Calculated properties

Ca<sub>3</sub>Ge<sub>0.905</sub>Sn<sub>0.095</sub>O (space group Pm-3m), chemically disordered alloy / r2SCAN / avg. NN spacing (Ca–Ge) 3.33 Å / avg. NN spacing (Ca–Sn) 3.37 Å
Sr<sub>2</sub>V<sub>0.25</sub>Ir<sub>0.75</sub>O<sub>4</sub> (space group I4/mmm), chemically disordered alloy / r²SCAN+U / avg. NN spacing (V–O) 1.91 Å / avg. NN spacing (Ir–O) 2.01 Å